First-principles data

[r²SCAN] SnGeSi5C5 (Cm), +2% biaxial strain in the (001) plane: electronic density of states near the Fermi level (within about 0.4 eV) = 0.146 states/eV per atom, strain energy per atom = 7.817 meV/atom, mean in-plane normal stress in the tension-positive convention = 3.594 GPa
[GGA-PBE] Fe7Co4Mn3 (P4/mmm, no. 123): electronic density of states near the Fermi level (within about 0.4 eV) = 0.994 states/eV per atom, spin polarization near the Fermi level = 7.38 %, maximum atom-resolved spin moment = 2.811 Bohr magnetons
[r²SCAN] ordered W0.25Mo0.75Te2 (Pm, no. 6): electronic density of states near the Fermi level (within about 0.4 eV) = 0.304 states/eV per atom
[GGA-PBEsol] Li9Ge4 (P6_3/mmc, no. 194), +3.38% shear, axes [1-100] and [11-20]: electronic density of states near the Fermi level (within about 0.4 eV) = 0.203 states/eV per atom
[GGA-PBEsol] Ag11CuSn4 (Fmm2, no. 42), (010) biaxial strain, ε_∥ = +3%, ε_⊥ = 0: electronic density of states near the Fermi level (within about 0.4 eV) = 0.265 states/eV per atom
[GGA-PBEsol] CoNiSi4 (R-3m, no. 166), uniaxially strained by +1% along [11-20]: electronic density of states near the Fermi level (within about 0.4 eV) = 0.206 states/eV per atom, strain energy per atom = 0.878 meV/atom, uniaxial normal stress (compression negative) = 2.253 GPa
[PBE+D3(BJ)] Ta2WMoS8 (Pmm2), -2% biaxial strain in the (010) plane: electronic density of states near the Fermi level (within about 0.4 eV) = 0.428 states/eV per atom
[GGA-PBEsol] ordered Ta0.5Nb0.5N (Amm2, no. 38): electronic density of states near the Fermi level (within about 0.4 eV) = 0.190 states/eV per atom, ΔE relative to the Pmma configuration = 2.123 meV/atom
[GGA-PBE] ZrRuCo5Ge6 (Cmm2, no. 35): electronic density of states near the Fermi level (within about 0.4 eV) = 0.737 states/eV per atom
[DFT-LDA] AuCuSn2 (P-31m, no. 162): electronic density of states near the Fermi level (within about 0.4 eV) = 0.343 states/eV per atom
[vdW-DF] ordered Sc1.5Al0.5BN3 (Amm2, no. 38), cell parameters taken from Ga3AlB2N6 (remark: doubtful): electronic density of states near the Fermi level (within about 0.4 eV) = 0.122 states/eV per atom
[GGA-PBE] VN (I4/mmm), on the lattice of CrN: electronic density of states near the Fermi level (within about 0.4 eV) = 0.862 states/eV per atom, maximum zone-centre phonon frequency ω_max of the modelled cell = 512.4 cm⁻¹, maximum atom-resolved spin moment = 0.246 Bohr magnetons